First-principles data

| Compound | Symmetry | Functional | E_form [eV atom⁻¹] |
|---|---|---|---|
| Al4As2S3 | No. 9 | r2SCAN+rVV10 | -0.94 |
| Fe2Co3Al | P4/mmm | DFT-r2SCAN | -0.32 |
| Ti4Be5Si3 | No. 10 | DFT-r2SCAN | -0.49 |
| Ni2Be11 | No. 217 | DFT-r2SCAN | -0.23 |
| ScMgPdIn | No. 216 | DFT-r2SCAN | -0.57 |
| ZrMnB4 | No. 191 | DFT-r2SCAN | -0.67 |
| HgWMoSe4 | No. 11 | r2SCAN+rVV10 | -0.57 |
| CoMn3N4 | Pm-3m | DFT-r2SCAN | -0.38 |